[r2SCAN] amorphous In-Ga-O with In:Ga = 1:5, O atom (bonded to 3 Ga; 2.38 Å from the defect) at an O vacancy holding two H (charge 0; as two H on metals; the missing O was bonded to 3 Ga; nearest metals Ga at 1.9 Å, Ga at 1.9 Å, Ga at 2.1 Å, Ga at 3.1 Å and Ga at 3.6 Å) (remark: such values missed their lab check; a learned potential made the glass): quadrupole coupling C_Q of ¹⁷O = 6.07 MHz, field-gradient asymmetry η = 0.23
[PBEsol] β-Si3N4(0001) with 6.0 NH2 and 6.0 NH per nm², band of the bend of NH bonded to Ru and Si (the lower in wavenumber of 2 such; one mode per cell) at the reacting site after the step N-H* + RuCp2 → N-Ru(C5H5)* + CpH, 1.5 nm² cell (remark: such values missed their lab check in r2SCAN+rVV10; the product may have lower forms; less sure, as it couples to atoms that were held): harmonic wavenumber = 701 cm-1
[RPBE on r²SCAN geometries] RhAl (Pm-3m), Sn migration by the vacancy mechanism, starting from Sn on Rh's site and a vacancy of Rh, whose lowest pair has Sn moved to Al's site (remark: the same calculation in r2SCAN missed its lab check; may not be converged with the cell's size; an upper bound): activation energy of diffusion at a fixed vacancy concentration = 2.73 eV
[rev-vdW-DF2] a-InGaZnO4 with 6.9 surface OH sites per nm², band of the O-H stretch of OH bonded to Ga and In (mixed with the O-H stretch of OH bonded to two Zn; one mode per cell) at the reacting site after the step O-H* + O-SiH3* → (O)2SiH2* + H2 (earlier: SiH3(NiPr2) binds at O-H and loses NiPr2 as HNiPr2), 1.2 nm² per periodic cell (remark: such values missed their lab check in r2SCAN+rVV10; one small patch, and a learned potential made the glass; the product may have lower forms): harmonic wavenumber = 3635 cm-1
[r2SCAN] Cu (Fm-3m), solute Rh atoms (remark: this method missed its lab check on differences between solutes): equilibrium activation energy of diffusion by vacancies, from its most stable site = 2.41 eV
[RPBE on rescaled r²SCAN geometries] single F atom inserted into amorphous Ru80P20, not ZPE-corrected, lowest-energy site of one cell, surrounding Ru atoms at 2.17, 2.25, 2.45 and 2.47 Å (remark: not checked against measurements; a most stable site has a host atom moved to another place, and a lower one may have been missed; a learned potential made the glass): solution energy at the most stable site (per atom, from F2 gas) = -0.39 eV
[HSE06] tetragonal BaTiO3 (P4mm), carbon-on-oxygen substitution (C_O), Wyckoff 2c, CN = 2 (Ti), d_avg = 1.99 Å, μ_i = μ_i(elemental phase) (remark: the perfect host is probably unstable at 0 K; an unsure finite-size correction; not checked against measurements): formation energy with Fermi level in mid gap = 2.69 eV, most stable charge with Fermi level in mid gap = 6 e, formation energy with Fermi level at valence band top (charge +6) = -7.35 eV
[r2SCAN] WC (P-6m2), S migration by the interstitial mechanism, at rest S takes a site of C and pushes that atom out, at the highest saddle for diffusion in three dimensions, S next to 3 W and 6 C: shortest S-W distance = 2.06 Å, shortest S-C distance = 2.26 Å, distance of S from the nearest ideal W site = 1.68 Å, length of S's hop = 2.82 Å
[r2SCAN] Mo (Im-3m), (100) cleavage with Li replacing Mo atoms at the fracture plane, 1 Li per 4 primitive in-plane unit cells (planar density 2.52 × 10¹⁴ cm⁻²), electrically neutral cell, cleaved between layers initially 1.58 Å apart, Li on the relaxed fracture surface (remark: r2SCAN probably overstates the clean faces' magnetism): work function (of the face with Li) = 3.37 eV
[RPBE] a single Mn adatom on Au(100) (remark: the same calculation in r2SCAN+rVV10 missed its lab check on metal adatoms): adsorption energy from the free atom (negative if bound) = -2.718 eV
[r²SCAN+rVV10 on rev-vdW-DF2 geometries] bare rutile GeO2(110), ordered monolayer of the sulfonic acid C8H18O3S (R-SO3H → RSO3* + H*, R = octyl, H* on a surface anion), packing density 3.74 molecules/nm², 2 per supercell (remark: this kind of calculation missed its lab check; sensitive to the slab's thickness; such changes were mostly too negative): change in work function on coating (the step in the vacuum level, with no band bending) = -1.60 eV
[HSE06 on r²SCAN geometries] amorphous Ga-Zn oxide (Ga:Zn = 1:1), O atom (bonded to 2 Ga and 1 Zn; 3.72 Å from the defect) at an O vacancy with one H 2.4 Å away (charge -1; as H on metal; the missing O was bonded to 1 Ga and 2 Zn; the metals nearest to the vacant site are Ga at 1.4 Å, Zn at 1.6 Å, Zn at 1.7 Å, Ga at 3.3 Å and Ga at 3.4 Å) (remark: such values missed their lab check; a learned potential made the glass; metals trap two of the electrons): quadrupole coupling C_Q of ¹⁷O = 6.38 MHz
[r2SCAN] SnO2 (P42/mnm), rutile-type, [001] uniaxial tension, all other stress components relaxed (remark: past the first instability in r2SCAN): distance between the Sn-O neighbours that the load stretches most (at 22.5% tensile strain) = 2.301 Å, distance between the Sn-O neighbours that the load stretches most (at 25% tensile strain) = 2.332 Å, distance between the Sn-O neighbours that the load stretches most (at 27.5% tensile strain) = 2.363 Å, distance between the Sn-O neighbours that the load stretches most (at 30% tensile strain) = 2.395 Å, distance between the Sn-O neighbours that the load stretches most (at 32.5% tensile strain) = 2.428 Å, distance between the Sn-O neighbours that the load stretches most (at 35% tensile strain) = 2.461 Å
[CCSD(T)//ωB97X-D3(BJ)] gas-phase ion-pair formation e⁻ + SiCl3(NEtMe) → SiCl2(NEtMe)⁺ + Cl⁻ + e⁻ (remark: not checked against measurements): thermochemical threshold energy at 0 K = 7.76 eV
[r2SCAN] Ta2AlC (P63/mmc), vacancy-mediated titanium diffusion, from substitutional Ti on the Al sublattice plus an Al vacancy, the most stable pair having Ti on an Ta site: magnetic moment of Ti (at the transition state) = 0.56 μB, relaxation volume (at the transition state) = 3.3 Å³, shortest Ti-Al distance (at the transition state) = 2.61 Å, shortest Ti-Ta distance (at the transition state) = 2.63 Å
[rev-vdW-DF2//r²SCAN+rVV10] hydroxylated m-ZrO2(-111) (2.3 terminal OH, 2.3 bridging OH and 2.3 H2O nm⁻²), reaction O-H* + Si2Cl6 → O-Si(SiCl3)Cl2* + HCl (first ligand exchange; SiCl3 = trichlorosilyl), A_cell = 1.33 nm² (remark: not checked against measurements; other bonds change too): reaction energy (from the separated reactants to the separated products) = -0.63 eV, reaction energy (from the separated reactants to the adsorbed products, before desorption) = -1.13 eV, desorption energy of the gaseous product = 0.50 eV
[r2SCAN] O atom in an interstitial position near the boundary between orthorhombic Hf0.5Zr0.5O2(100) and amorphous SiO2, 0.4 Å into the orthorhombic Hf0.5Zr0.5O2 from interface 1, bonded to 1 Hf + 2 O at charge +2, bonded to 1 Hf + 1 Si + 1 Zr at charge -2, Fermi level at the VBM of orthorhombic Hf0.5Zr0.5O2, against O2 molecules (remark: one site in one model; not checked against measurements): formation energy (charge +2) = -0.03 eV
[HSE06-D3(BJ)//r²SCAN+rVV10] MgF2(110), ligand transfer F* + SiCl3(CH3) → Cl* + SiFCl2(CH3), which hands Cl to a top Mg atom (originally bonded to 5 F), 1.58 nm² slab cell (remark: not checked against measurements; the ligand ends on another atom): reaction energy (from the most strongly bound state found to the separated products) = 1.19 eV
[RPBE] Nb self-diffusion along the Σ3 (111)[1-10] symmetric tilt grain boundary in bcc Nb (remark: the same calculation in r2SCAN missed its lab check; the interface's composition is only metastable; a lower structure of the clean boundary exists): migration barrier of the Nb vacancy (along [1-10]) = 0.23 eV, migration barrier of the Nb vacancy (along [11-2]) = 0.23 eV, migration barrier of the Nb self-interstitial (along [1-10]) = 1.08 eV, migration barrier of the Nb self-interstitial (along [11-2]) = 1.08 eV
[LAK on r²SCAN geometries] a-InGaZnO (In:Ga:Zn = 10:1:1), O atom (of a hydroxyl; neighbours In at 2.16 Å (which has 5 O), In at 2.29 Å (6 O), In at 2.46 Å (6 O); H at 0.972 Å; 0.97 Å from the defect) at interstitial H (charge +1; as a hydroxyl; nearest metals In at 2.7 Å, In at 2.7 Å, In at 2.7 Å, In at 3.2 Å and In at 3.2 Å) (remark: such values missed their lab check; a learned potential made the glass; the structure isn't a minimum in HSE06): quadrupole coupling C_Q of ¹⁷O = -6.76 MHz, field-gradient asymmetry η = 0.10
[r²SCAN+rVV10] α-cristobalite SiO2(101) with 4.9 single silanols per nm², band of the antisymmetric In-C stretch of CH3 bonded to In (one mode per cell) at the reacting site after the step Hf-O-H* + InMe3 → Hf-O-InMe2* + CH4 (earlier: HfCl4 binds at O-H and loses Cl as HCl, then H2O replaces the grafted group's Cl with OH, releasing HCl (three times)), 1.6 nm² cell (remark: the product may have lower forms): mean length of the stretching bonds = 2.139 Å, Cartesian force constant between the bond's two atoms (along the bond) = 10.4 eV/Å²
[r²SCAN+rVV10//rev-vdW-DF2] SiHCl3* → SiHCl2* + Cl* over Si-terminated Mo3Si(110) in the presence of 3.0 CO per nm², slab cell with a surface area of 1.35 nm² (remark: the same calculation in rev-vdW-DF2 missed its lab check on clean surfaces' barriers; DFT didn't follow the whole path; the clean surface's value is doubtful): energy of the transition state less that on the clean surface, both relative to the gas = 0.05 eV
[r2SCAN] HfZrO4 (Pc), iron-on-hafnium substitution (Fe_Hf), overall spin moment 5 μB when the defect charge is -1, 4 μB when it is -2 (remark: the host also self-traps holes; such values missed their lab check): emission width at 0 K (hole capture at charge -2) = 0.51 eV
[r2SCAN] Ru(0001)/amorphous SiO2/Ru(0001) with an excess of 1.1 O atoms nm⁻², Si atom (bonded to 3 O at 1.65 to 1.67 Å and 1 N at 1.65 Å; bonded to the added N; 5.4 Å into the amorphous SiO2 from the electrode's outer plane) at N on O's site (4.4 Å into the amorphous SiO2 from the electrode's outer plane) in a stack (remark: one small model of the interface): Bader charge of Si (ground state) = 3.31 e, gain of electrons on the atom with a core hole (in the bands within about 1 eV of the Fermi level) = -0.06